Computed values

We ran GGA-PBEsol on Zn4GeSiO8 (#156) and found that its lattice parameter a is 5.985 Å and its c lattice constant is 4.939 Å.
When Al2InPAs2 (#8) is calculated with GGA-PBEsol, the lattice parameter a is 13.45 Å, the cell length b is 4.052 Å, the c lattice constant is 5.739 Å, the theoretical density is 4.100 g/cm³, the average nearest-neighbor distance ⟨dNN⟩ is 2.434 Å and the conventional unit cell angle β is 115.1 degrees.